## tetragonal N11Y9 (No. 123)
DFT (r2SCAN) results
density: 5.14 g/cm³
energy above competing phases: 64 meV/atom
cohesive energy: 6.19 eV/atom

## monoclinic AlHI2 (No. 4)
r2SCAN+rVV10 results
net magnetic moment: 0.00 μB/atom

## rhombohedral ordered RuGe0.75Si0.25 (No. 146)
hybrid DFT (HSE06) results
theoretical least direct gap: 0.73 eV
theoretical band gap with spin-orbit coupling: 0.53 eV
density: 9.81 g/cm³
energy above competing phases: 10 meV/atom

## trigonal AlNiSi (No. 156), (01-11) facet, no spin
DFT (r2SCAN) results
surface energy: 1.66 J/m2